Computed values

* IrSi (iridium monosilicide) [Pnma, No. 62], point defect $\mathrm{I_{i}}$, alternative low-energy site, I kicks out a host Si atom and occupies its site, coordinated by 6 Ir and 2 Si, 0.12 Å from the nearest ideal Si position, with host Si displaced off-lattice: r²SCAN Bader charge of I 0.33 e, Bader volume of I 19.1 Å³